formula	symmetry	theory	lowest optical phonon frequency at Γ (imaginary shown as negative) [1/cm]
HfMo$_{2}$N$_{3}$ (hafnium molybdenum nitride)	P-3m1	MACE-MPA-0 (machine-learned potential)	-53.30